Computed values

Compound, Symmetry, System, Theory, Remark, Result
hydroxylated anatase TiO2 (001) facet with 4.7 singly coordinated OH groups per nm², -, "P atom (bonded to 3 O and C) of intact adsorbed BuPO3H2, θ = 0.78 nm⁻²", r²SCAN ΔSCF on r²SCAN+rVV10 geometries, "its lab check passed, but had no case like this; the real surface's full reconstruction is left out", "P 2p3/2 binding energy (referenced to the vacuum level of the adsorbate-free surface, calibrated to one measured line) 139.16 eV"
monoclinic (P21/c) Hf0.5Zr0.5O2 with Y on 12.5% of the cation sites and F on 6.25% of the anion sites, -, "stress-free, one quasi-random Hf14Zr14Y4O60F4 cell", DFT-PBEsol, not checked against measurements, shortest axis of the pseudocubic unit cell 5.173 Å; intermediate-length cell edge in the pseudocubic setting 5.211 Å; pseudocubic long-axis length 5.329 Å
HfN, Fm-3m, "dissolved Be, rich limits set by the pure elements or spontaneous vacancies, ignoring other compounds", RPBE on r²SCAN geometries, not checked against measurements, "equilibrium activation energy for diffusion by the interstitial mechanism, relative to its most stable site (Hf-rich limit) 5.32 eV; equilibrium activation energy for diffusion by the interstitial mechanism, relative to its most stable site (N-rich limit) 5.44 eV"
Al2SbAs, P-4m2, "Ru on Al's site, an ordered alloy", DFT-HSE06, "spin-orbit coupling matters here, and is left out; less sure for a partly filled d or f shell", charge-state transition level (1+/0) referenced to the VBM 0.37 eV; charge-state transition level (1+/0) under the CBM 0.97 eV; charge-state transition level (0/1−) referenced to the VBM 1.05 eV; charge-state transition level (0/1−) under the CBM 0.29 eV
polar orthorhombic HfO2 (space group Pca2_1) with 3.12% of the cations replaced by Y and 3.12% by V, -, "zero external stress, one special quasi-random Hf30YVO64 cell, domain-wall-free switching with interchange of the spacer and polar layers", DFT-r2SCAN, the same calculation in r2SCAN+rVV10 missed its lab check; another path to the same state is lower; real films switch at far lower fields, "ideal coercive field from the steepest point of the switching energy profile, forward 14.7 MV/cm; backward-switching intrinsic Ec, from the steepest gradient of the energy–polarization path 12.0 MV/cm"
clean NiSi(010) slab (Miller indices referred to the Pnma cell with b shortest), -, "surface Ni atom (bonded to 5 Si, and to Sn of the adsorbate; level with the adsorbate-free surface's top heavy atom) beside intact adsorbed Sn(NMe2)4, θ = 0.44 nm⁻²", RPBE ΔSCF on r²SCAN+rVV10 geometries, "its lab check passed, but had no case like this; the thin slab distorts; the surface is metastable, as it has a lower form; its calibration, in a metal, may not carry over; at best metastable, as a reacted form is lower", "Ni 2p3/2 binding energy (referenced to the Fermi level, calibrated to one measured line) 852.87 eV"
amorphous In-Zn-O with In:Zn = 5:1, -, "Zn atom (neighbours O at 1.98, 1.98 and 2.05 Å; H at 1.63 Å; nearest metal In at 3.16 Å; 1.63 Å from the defect) at an O vacancy holding two H (charge +2; as one H on metal and a hydroxyl; the missing O was bonded to 2 In and 1 Zn; nearest metals Zn at 1.9 Å, In at 2.3 Å, In at 2.5 Å, Zn at 2.7 Å and In at 3.4 Å)", DFT-r2SCAN, "such values missed their lab check; a learned potential made the glass; the sign means little, as η is near 1", ⁶⁷Zn quadrupole coupling C_Q (eQV_zz/h) 11.1 MHz; EFG asymmetry parameter η 0.97
4H-CSi, "P6_3mc, No. 186", "substitutional Ti impurity at the C site (Ti_C), 4H, Ti on the C(h) site, off-center (interstitial–vacancy-like), q = +1, 1 unpaired electron, 1×10²⁰ cm⁻³, no free-carrier scattering", PBEsol (partly with r²SCAN force constants) + T-matrix and Boltzmann transport, "the same calculation in r2SCAN missed its lab check on dopants that give free carriers; the defect's scattering is probably a little low; leaves out scattering by the defect's spin or reorientation; from a small supercell, whose images affect the defect strongly", κ_lat perpendicular to c at 300 K 151 W/m-K; lattice contribution to the thermal conductivity in the c direction at 300 K 139 W/m-K
β-Si3N4(0001) surface with 6.0 NH2 and 6.0 NH groups per nm², -, "etch step (*N)2SiF2 + HF(g) + HF(g) → (*N)SiF3 + *NH + HF(g) (HF breaking the Si-N back bond, with a second HF as the proton's relay; once the site has reacted with 1 HF; the site also has a dative bond to *NH2), cell area 1.50 nm²", ωB97M-V//r²SCAN+rVV10, not checked against measurements; other bonds change too, "energy of reaction at the most favorable site found, from isolated reactants to desorbed products -1.59 eV"
α-cristobalite SiO2(101) at a hydroxyl coverage of 4.9 nm⁻² (one OH per silanol Si), -, "reaction O-H* + WCl6 → O-WCl5* + HCl (first ligand exchange), simulation cell of area 1.63 nm²", r²SCAN+rVV10, not checked against measurements, "energy change on reactant adsorption (adsorbed minus separated) -0.53 eV; final-state energy with the by-product desorbed, referenced to the isolated reactants -0.64 eV; ΔE_rxn from separated reactants to products still adsorbed on the surface -0.87 eV; gaseous product desorption energy 0.24 eV"
bare Rh(111), -, "ordered monolayer of C6H6O (R-OH → RO* + ½ H2, R = phenyl), 4.02 molecules per nm², 2 per cell", optB88-vdW on rev-vdW-DF2 geometries, not checked against measurements; noisy by about 0.05 eV, work function Φ of the uncoated substrate 5.45 eV
tetragonal SrTiO3, I4/mcm, "Cr on Ti's site, charge -1, spin 3/2, about C1 symmetry, nucleus: O with 1 Ti at 1.87 Å, 1 Cr at 1.98 Å and 3 Sr at 2.67 to 2.76 Å, 1.98 Å from the atom with the most spin, mean of 3 alike", r²SCAN on HSE06 geometries, some of the distortion may be the host's own; its structure isn't quite that of the measured centre, nuclear quadrupole coupling constant of ¹⁷O -1.76 MHz; local spin population from Voronoi analysis 0.021 electrons
Si–O bond cleavage in Si(OSiH3)(OH)2-OH (SiO2 cluster model) by HF with H3PO4 in aqueous solution, -, "3 additional explicit water molecules, 1 M preassociated etchant, associative pathway", ωB97M-V/SMD//B3LYP-D4, this method missed its lab check, product complex (PC) electronic energy relative to infinitely separated reactants -65.2 kJ/mol
amorphous In-Ga-Zn-O (In:Ga:Zn = 1:3:6), -, "Zn atom (bonded to 4 O; 3.76 Å from the defect) at an O vacancy holding two H (charge 0; as two H on metals; the missing O was bonded to 1 Ga and 3 Zn; nearest metals Ga at 1.6 Å, Zn at 2.1 Å, Zn at 2.2 Å, Zn at 2.7 Å and Zn at 3.4 Å)", DFT-r2SCAN, not checked against measurements; a learned potential made the glass; with the core hole its sign may differ, "Zn 1s XPS binding energy shift (initial-state approximation) referenced to the mean of all Zn sites in the defect-free film 0.10 eV; initial-state contribution to the Zn 1s binding energy shift, referenced to the same atom with no defect present 0.08 eV"
cleavage of the Si–N bond of the silicon nitride cluster model Si(NH2)3-NH2 by HF in aqueous solution, -, "1 explicit waters beyond the reactants, c(etchant) = 1 mol/L, associative", r²SCAN-D4/SMD//B3LYP-D4, this method missed its lab check; ωB97M-V's Si-N barriers are far below those from measured etch rates, "Gibbs energy of activation at 25 °C taken as the largest increase from the reactants or any preceding minimum 18.4 kJ/mol; log₁₀(k_TST/s⁻¹) per bond (25 °C, [etchant] = 1 M) 9.6"
p(2×2) asymmetric-dimer phase of clean Si0.5Ge0.5(100), -, "C atom (in C2H5; bonded to 3 H and C) of reacted GaEt3 (split into C4H10Ga (on Ge) and C2H5 (on Si)), θ = 0.82 nm⁻²", PBEsol ΔSCF on r²SCAN+rVV10 geometries, not checked against measurements; one random arrangement of the alloy; other products may be lower, C 1s binding energy shift relative to C bonded to 3 H and C in gas-phase GaEt3 -1.01 eV
"fluorinated monoclinic HfO2(-111), with 18.3 F per nm²", -, "C atom (bonded to 3 H and C) of intact adsorbed EtCOOH, coverage 0.76 per nm²", PBEsol ΔSCF on r²SCAN+rVV10 geometries, "its lab check passed, but had no case like this; the surface is metastable, as it has a lower form; a bond of the surface opens", "C 1s binding energy (referenced to the vacuum level of the adsorbate-free surface, calibrated to one measured line) 290.93 eV"
solid Co(C15H23Si2)(cod) (C15H23Si2 has SMILES C[Si](C)(C)c1cc([Si](C)(C)C)[c-]2ccccc12), -, "molecular crystal, space group P21/c, Z = 4 in the primitive cell", rev-vdW-DF2, this method missed its lab check on differences between like compounds; this functional's sublimation energies depend on the pseudopotentials, "static sublimation energy without vibrational contributions 137.8 kJ/mol; sublimation enthalpy at 298 K, estimated as the static lattice energy magnitude minus 2RT 132.8 kJ/mol; negative of the intermolecular contribution to the lattice energy (−U_inter) 143.8 kJ/mol; ΔE_intra (crystal conformation → relaxed gas-phase conformation) -6.0 kJ/mol"
reaction Ru(C2H5)Cp(CO)2* → Ru(C2H5)(CO)2* + (Cp)* on Ru(0001) precovered with 7.5 NH per nm², -, A = 1.59 nm², harmonic transition-state theory on RPBE//rev-vdW-DF2, "the layer has a lower arrangement that the search missed; may be too fast, as any rise to the separated fragments isn't counted; the reactant is unbound in this method, so this means little", decadic logarithm of the forward rate coefficient in s⁻¹ at 200 °C 2.3; decadic logarithm of the forward rate coefficient in s⁻¹ at 300 °C 4.6; decadic logarithm of the forward rate coefficient in s⁻¹ at 400 °C 6.2
bixbyite O3Y2, -, "substitutional Cl impurity at the O site (Cl_O), charge 0, spin 1/2, about C1 symmetry, nucleus: O with 4 Y at 2.23 to 2.29 Å, 3.87 Å from the atom with the most spin", DFT-HSE06, -, ¹⁷O HFC principal value Aii (lowest in magnitude) -10.8 MHz; ¹⁷O HFC principal value Aii (second largest in magnitude) -11.0 MHz; principal component of A(¹⁷O) with the largest absolute value -18.6 MHz; core-polarization contribution to the ¹⁷O isotropic hyperfine coupling constant 1.65 MHz
amorphous In-Ga-Zn-O (In:Ga:Zn = 1:4:1), -, "O atom (bonded to 1 In and 2 Ga; 2.52 Å from the defect) (the higher in coupling of 2 such) at an O vacancy holding one H (charge -1; as H on metal; the missing O was bonded to 1 In and 2 Ga; nearest metals Ga at 1.8 Å, Ga at 2.0 Å, In at 2.5 Å, Zn at 3.3 Å and Ga at 3.4 Å)", DFT-r2SCAN, "such values missed their lab check; a learned potential made the glass; it may ionize in a larger cell; metals trap two of the electrons, and in HSE06 such forms are almost never as stable as charge +1", ¹⁷O quadrupolar coupling constant C_Q 4.93 MHz; EFG asymmetry parameter η 0.30
TiN(100) with one N at 4.3 Å depth replaced by Zn, -, -, rev-vdW-DF2, -, Zn height above the topmost atoms of the clean surface -4.22 Å; off-center displacement of Zn 0.08 Å; nearest-neighbor Zn–Ti distance 2.29 Å; Zn Bader charge -0.86 e; Δr_max (host atoms) 0.30 Å
amorphous In-Ga oxide (In:Ga = 1:5), -, "O atom (bonded to 3 Ga; 2.92 Å from the defect) at an O vacancy holding one H (charge -1; as H on metal; the missing O was bonded to 3 Ga; nearest metals Ga at 1.8 Å, Ga at 1.8 Å, Ga at 2.6 Å, Ga at 3.4 Å and Ga at 3.5 Å)", DFT-r2SCAN, "not checked against measurements; a learned potential made the glass; metals trap two of the electrons, and in HSE06 such forms are almost never as stable as charge +1; includes a lasting rearrangement of the glass; without the cell's charged background, about 0.2 eV higher per unit of positive charge; with the core hole its sign may differ", "O 1s XPS binding energy shift (initial-state approximation) referenced to the mean of all O sites in the defect-free film 0.07 eV; initial-state contribution to the O 1s binding energy shift, referenced to the same atom with no defect present 0.12 eV"
self-supporting (101)-cut sheet of tetragonal anatase (I41/amd) TiO2 made up of 6 layers of cations, -, "2×1 supercell, non-passivated, 1 Zn_Ti and 1 V_O in each 39 Å² cell, dopants placed in the outermost cation layer", r²SCAN+rVV10, not checked against measurements, dopant-induced mean bond-vector change of cation layer 1 (layers counted from the face near the dopants) 0.38 Å; dopant-induced mean bond-vector change of cation layer 2 (layers counted from the face near the dopants) 0.10 Å; dopant-induced mean bond-vector change of cation layer 3 (layers counted from the face near the dopants) 0.05 Å; dopant-induced mean bond-vector change of cation layer 4 (layers counted from the face near the dopants) 0.02 Å; dopant-induced mean bond-vector change of cation layer 5 (layers counted from the face near the dopants) 0.01 Å; dopant-induced mean bond-vector change of cation layer 6 (layers counted from the face near the dopants) 0.01 Å
Ir(C2H4)2(acetylacetonate) adsorbed on the Ir(111) surface pre-covered by 7.4 Si atoms per nm², -, "1.61 nm² cell, acac: acetylacetonate", r²SCAN+rVV10//rev-vdW-DF2, the same calculation in rev-vdW-DF2 missed its lab check on clean surfaces, adsorption energy (negative values indicate binding) -3.87 eV
gaseous Te(CF3), -, name: (trifluoromethyl)tellurium, binary-encounter-Bethe (BEB) theory on G0W0 levels//ωB97X-D3(BJ), this method missed its lab check, maximum total electron-impact ionization cross section 9.66 Å²
"B/P co-doped amorphous silica (3 B and 2 P per 14 Si, Si28B6P4O75 supercell)", -, "reaction B-O + HBr → B-Br + H-O of one molecule with one B-O bond, at one 1.35 Å bond picked for a low product, with the attacked B bonded to 3 O, and the leaving O to 1 B and 1 Si at an angle of 134° to the bond, at the transition state", r²SCAN+rVV10, the glass is a bond-switching model; the attacked bond doesn't fully break, imaginary wavenumber ν̃‡ with the spectator glass atoms fixed 300 cm-1; d(B–O) between the attacked and leaving atoms 1.46 Å; d(B–Br) between the attacked atom and the Br from the molecule 2.98 Å; distance d(Br–H) between the molecule's Br and the H being transferred 2.28 Å; O···H distance (leaving atom to transferred atom) 1.01 Å
amorphous In-Ga-Zn-O (In:Ga:Zn = 2:1:1), -, "Ga atom (bonded to 5 O; 3.84 Å from the defect) at an O vacancy with one H 2.6 Å away (charge -1; as H on metal; the missing O was bonded to 1 In, 1 Ga and 2 Zn; the metals nearest to the vacant site are Ga at 1.6 Å, In at 1.7 Å, Zn at 2.2 Å, Zn at 2.3 Å and Zn at 3.6 Å)", LAK on r²SCAN geometries, "such values missed their lab check; a learned potential made the glass; metals trap two of the electrons, and in HSE06 such forms are almost never as stable as charge +1; the sign means little, as η is near 1", ⁷¹Ga quadrupole coupling C_Q (eQV_zz/h) 12.3 MHz
"cleavage of the Si–C bond in Si(OH)3-CH3, a molecular model of low-k organosilicate glass, by the F⁻ ion in water", -, "no further explicit solvent waters, etchant at 1 M, associative pathway", DLPNO-CCSD(T)/CBS//B3LYP-D4 plus ωB97M-V/SMD solvation, "this method missed its lab check; with so few waters the separated reactants lie too high, so the etchant seems too reactive", "Gibbs free energy of the reactant complex relative to the separated reactants at 25 °C -34.9 kJ/mol; Gibbs free energy of the first transition state (Si-F bond formation) relative to the separated reactants at 25 °C -7.5 kJ/mol; Gibbs energy of the addition intermediate at 25 °C measured from the isolated reactants -29.8 kJ/mol; Gibbs free energy of TS2 (Si–C bond cleavage with H transfer) relative to the separated reactants at 25 °C 75.0 kJ/mol; product-complex free energy at 25 °C, referenced to the free reactants -126.3 kJ/mol"
β-Ga2O3, C2/m, "C on O's site next to Mg on Ga's site, charge 0, spin 1/2, on the O site with 3 Ga at a mean 1.91 Å and the Ga site with 6 O at a mean 2.00 Å, about C1 symmetry", DD-PBE0 on HSE06 geometries, -, net spin magnetization summed over all C sites 0.71 electrons; net spin magnetization summed over all Ga sites 0.04 electrons; net spin magnetization summed over all Mg sites 0.03 electrons; net spin magnetization summed over all O sites 0.22 electrons
TiSi2O6 with an amorphous structure, -, "reaction Si-O + NH3 → Si-NH2 + H-O of one molecule with one Si-O bond, for cleavage of one 1.61 Å bond chosen for its low final-state energy, with attack on Si bound to 4 O and the leaving O bridging 1 Si and 1 Ti at 159°", r²SCAN+rVV10, this method missed its lab check on reaction energies; a learned potential made the glass; other bonds change too; the search is unsure in glasses with a metal; includes a lasting rearrangement of the glass, Gibbs free energy of reaction at 25 °C with each gas at 1 bar -0.23 eV; Gibbs free energy of reaction at 400 °C with each gas at 1 bar 0.42 eV; Gibbs free energy of reaction at 900 °C with each gas at 1 bar 1.24 eV
wurtzite GaN, P63mc, "B on Ga's site next to P on N's site, charge +1, spin 1/2, about Cs symmetry, nucleus: P with 1 B at 2.15 Å and 3 Ga at 2.25 to 2.26 Å, part of the defect and with the most spin", r²SCAN on HSE06 geometries, this charge is never the stable one; the isotropic part lacks core polarization, "³¹P Fermi contact hyperfine constant 213 MHz; anisotropic part of the ³¹P hyperfine tensor, (A∥ − a_iso)/2 131 MHz"